DFT results

Q: What does SevenNet-0 (machine-learned potential) give for neutral antisite Sb on the Al sublattice (site 5 of 5) in rhombohedral Al₅PAs₃Sb (R3m) (70 atoms per supercell, pure elements as reference)?
A: The E_f is 1.73 eV.

Task: estimate the MACE-MPA-0 (machine-learned potential) result for neutral antisite As on the N sublattice in orthorhombic Al₃N₂As (Imm2) (30 atoms per supercell, pure elements as reference).
Answer: E_f 3.47 eV

Q: What does PBE+D3(BJ) give for a neutral Te-on-S antisite in Sb2SSeTe (R3m) (35-atom cell, from the pure elements)?
A: The E_f is 0.35 eV.

Q: What does MACE-MPA-0+D3(BJ) (machine-learned potential) give for a neutral vacant O site in hexagonal H₂CdO₂ (-1.6% biaxial epitaxial strain on (0001) (ordered-phase indexing), 45-atom simulation cell, elemental phases as reference)?
A: The E_f is 3.82 eV.

Task: estimate the MACE-MPA-0 (machine-learned potential) result for a neutral vacant O site (next to 3 Al and 1 Ga) in cubic CuGaAl₄O₈ (F4̄3m) (28 atoms per supercell, pure elements as reference).
Answer: E_f 5.95 eV

Q: What does PW91 give for neutral antisite Sb on the Bi sublattice (site 1 of 2) in a sheet of Bi₂InSbTe₆ (20 atoms per supercell, pure elements as reference) (remark: doubtful: it includes the strain energy of another functional's geometry)?
A: The E_f is 0.19 eV.

Q: What does PBE+D3(BJ) give for a neutral Se-on-Pt antisite in ZrPtSe3Te (P3m1) (24-atom cell, from the pure elements)?
A: The E_f is 1.55 eV.

Task: estimate the SCAN result for a neutral Ga-on-Mn antisite in MnGa4 (Im-3m) (30-atom cell, Mn-rich) (remark: doubtful: it includes the strain energy of another functional's geometry).
Answer: E_f 3.62 eV

Q: What does LDA give for neutral antisite Si on the Sn sublattice (site 2 of 2) in monoclinic GeSn₃Si₂N₈ (C2) (28 atoms per supercell, pure elements as reference) (remark: doubtful: it includes the strain energy of another functional's geometry)?
A: The E_f is -3.14 eV.

Q: What does PBEsol give for a neutral vacant W site (site 1 of 2) in orthorhombic NbW₂MoSe₈ (Pmm2) (24 atoms per supercell, pure elements as reference) (remark: doubtful: it includes the strain energy of another functional's geometry)?
A: The E_f is 4.76 eV.

Q: What does PBE+D3(BJ) give for a neutral Sb self-interstitial in rhombohedral Sb₂Se₂Te (R3̄m) (35 atoms per supercell, pure elements as reference)?
A: The E_f is 2.44 eV.

Q: What does rev-vdW-DF2 give for a neutral Se vacancy (site 3 of 3) in Sb4SSe3Te2 (P1) (30-atom cell, from the pure elements)?
A: The E_f is 1.65 eV.